First-principles data

Within r²SCAN, Ti3MoSi4 [Pm] (-4.5% biaxial strain in the (001) plane, other dimensions held) is found to have a density of states within about 0.2 eV of the Fermi level of 0.478 states/eV per atom, an energy relative to the unstrained cell of 89.06 meV/atom and a mean in-plane stress, positive in tension of -23.61 GPa.

Within TM, rhombohedral CaCu₂Ga [#166] is found to have a density of states within about 0.2 eV of the Fermi level of 0.424 states/eV per atom and a mean Fermi velocity of 7.157 10⁵ m/s.

Within r²SCAN, tetragonal FeGe₂ [#140] is found to have a density of states within about 0.2 eV of the Fermi level of 0.392 states/eV per atom, a spin polarisation near the Fermi level of -9.76 % and a largest spin moment on one atom of 2.006 μB. As measured, it has an ordered moment of 1 μB (for Fe, 4.2 K, approximate).

rhombohedral Ti₅C₄O [#166] was studied in r²SCAN, where its density of states within about 0.2 eV of the Fermi level equals 0.397 states/eV per atom, its shear modulus (Hill average) equals 172.8 GPa, its Young's modulus (Hill average) equals 420.6 GPa, its elastic constant C11 equals 499.6 GPa, its elastic constant C12 equals 119.8 GPa and its elastic constant C13 equals 131.8 GPa.

trigonal CaMgZn₂Al₂ [#164] was studied in AM05, where its density of states within about 0.2 eV of the Fermi level equals 0.389 states/eV per atom.

trigonal TiNbAlC [#164] was studied in rSCAN, where its density of states within about 0.2 eV of the Fermi level equals 0.291 states/eV per atom.

MnPd3Ni4 [Immm] (on the lattice of MnPd3Cu4) was studied in BEEF-vdW, where its density of states within about 0.2 eV of the Fermi level equals 1.183 states/eV per atom, its spin polarisation near the Fermi level equals -75.83 % and its largest spin moment on one atom equals 3.902 μB.

tetragonal MoAl₂ [#139] was studied in DFT-LDA, where its density of states within about 0.2 eV of the Fermi level equals 0.898 states/eV per atom and its mean Fermi velocity equals 3.075 10⁵ m/s.

Within DFT-LDA, InBi [P-6m2] (+1% uniaxial strain along [0001]) (remark: doubtful: the k-mesh, or the interpolation on it, may be too coarse) is found to have a density of states within about 0.2 eV of the Fermi level of 0.544 states/eV per atom.

Within r²SCAN, orthorhombic Mn₅Co [#38] is found to have a density of states within about 0.2 eV of the Fermi level of 1.215 states/eV per atom.

trigonal Pd₂AuAgSn₄ [#164] (under uniaxial strain of +1% in the [0001] direction) was studied in HSE12, where its density of states within about 0.2 eV of the Fermi level equals 0.274 states/eV per atom and its uniaxial stress, positive in tension equals 1.190 GPa.

WNb2Cr2N5 [Imm2] was studied in GGA-PBEsol, where its density of states within about 0.2 eV of the Fermi level equals 0.408 states/eV per atom, its spin polarisation near the Fermi level equals 6.13 % and its largest spin moment on one atom equals 2.139 μB.

Within revTPSS, tetragonal La₃YIn₄ [#123] (under uniaxial strain of +4.5% in the [100] direction) is found to have a density of states within about 0.2 eV of the Fermi level of 0.588 states/eV per atom.

tetragonal VCo₆Ge [#123] was studied in optB86b-vdW+SOC, where its density of states within about 0.2 eV of the Fermi level equals 1.236 states/eV per atom, its largest spin moment on one atom equals 1.433 μB and its largest orbital moment on one atom, in size equals 0.115 μB.

Within HSE, CaAg2Si2 [I4/mmm] (-2.4% biaxial strain in the (100) plane) is found to have a density of states within about 0.2 eV of the Fermi level of 0.237 states/eV per atom, an energy relative to the unstrained cell of 12.88 meV/atom and a mean in-plane stress, positive in tension of -4.646 GPa.

ZnRhTe [F-43m] was studied in LDA+SOC (remark: doubtful: the k-mesh, or the interpolation on it, may be too coarse), where its density of states within about 0.2 eV of the Fermi level equals 0.483 states/eV per atom.

tetragonal BaLaPt [#129] was studied in DFT-LDA (remark: doubtful), where its density of states within about 0.2 eV of the Fermi level equals 0.995 states/eV per atom.

tetragonal Ca₂MgPd₄Ga₃ [#115] was studied in rMS-RPBEl, where its density of states within about 0.2 eV of the Fermi level equals 0.409 states/eV per atom.

cubic MnIrCoPb [#216] (in the unit cell of MnIrCoGe) was studied in TPSS, where its density of states within about 0.2 eV of the Fermi level equals 0.232 states/eV per atom, its mean Fermi velocity equals 7.097 10⁵ m/s, its spin polarisation near the Fermi level equals 90.43 % and its largest spin moment on one atom equals 3.280 μB.

monoclinic Nb₂NiPt [#10] (+1.5% equibiaxial strain in (001)) was studied in GGA-PBEsol, where its density of states within about 0.2 eV of the Fermi level equals 0.969 states/eV per atom, its energy relative to the unstrained cell equals 7.547 meV/atom and its mean in-plane stress, positive in tension equals 5.552 GPa.

Co5PtCu [I4mm] was studied in TM, where its density of states within about 0.2 eV of the Fermi level equals 0.880 states/eV per atom, its spin polarisation near the Fermi level equals -64.85 % and its largest spin moment on one atom equals 1.782 μB.

tetragonal WCu₄ [#87] was studied in GGA-PBEsol, where its density of states within about 0.2 eV of the Fermi level equals 0.719 states/eV per atom, its shear modulus (Hill average) equals 38.29 GPa, its Young's modulus (Hill average) equals 108.0 GPa, its elastic constant C11 equals 263.0 GPa, its elastic constant C12 equals 170.4 GPa and its elastic constant C13 equals 167.3 GPa.

tetragonal Pd₈TeS [#81] ([110], [001] shear strain component = +4.5%) was studied in TM, where its density of states within about 0.2 eV of the Fermi level equals 0.493 states/eV per atom.

Within vdW-DF3-opt1, hexagonal LaCuGe [#187] (+0.75% equibiaxial strain in (0001)) is found to have a density of states within about 0.2 eV of the Fermi level of 0.613 states/eV per atom, a mean Fermi velocity of 2.790 10⁵ m/s, an energy relative to the unstrained cell of 0.995 meV/atom and a mean in-plane stress, positive in tension of 1.373 GPa.

Within DFT-LDA, MgCoZn2O6 [R3] (at 5 GPa) (remark: doubtful: the average over energy may be far from the value at the Fermi level itself, and can even change the other way) is found to have a density of states within about 0.2 eV of the Fermi level of 0.535 states/eV per atom and a spin polarisation near the Fermi level of -40.86 %.

orthorhombic SrPd₃B [#74] (in the unit cell of SrNi₃B) was studied in r²SCAN, where its density of states within about 0.2 eV of the Fermi level equals 0.264 states/eV per atom.

Within GGA-PBEsol, monoclinic PtFe₄Ni₃ [#5] (under uniaxial strain of +1.5% in the [100] direction) is found to have a density of states within about 0.2 eV of the Fermi level of 0.952 states/eV per atom, a spin polarisation near the Fermi level of -54.61 %, a largest spin moment on one atom of 2.687 μB, an energy relative to the unstrained cell of 2.127 meV/atom and a uniaxial stress, positive in tension of 3.757 GPa.

Within DFT-LDA, trigonal Hf₂TaS₂Se₄ [#156] is found to have a density of states within about 0.2 eV of the Fermi level of 0.313 states/eV per atom.

orthorhombic Ti₂SiGe [#26] was studied in GGA-PBEsol, where its density of states within about 0.2 eV of the Fermi level equals 0.287 states/eV per atom.

rhombohedral Sn₃ZnTe₄ [#166] was studied in vdW-DF-cx, where its density of states within about 0.2 eV of the Fermi level equals 0.162 states/eV per atom.

Within r²SCAN, monoclinic Ir₄Zn₃In₃ [#10] (in the unit cell of Ir₄In₃Pb₃) is found to have a density of states within about 0.2 eV of the Fermi level of 0.472 states/eV per atom.

Within HSE, tetragonal MgSc₂Rh [#123] (remark: doubtful) is found to have a density of states within about 0.2 eV of the Fermi level of 0.525 states/eV per atom and a mean Fermi velocity of 3.822 10⁵ m/s.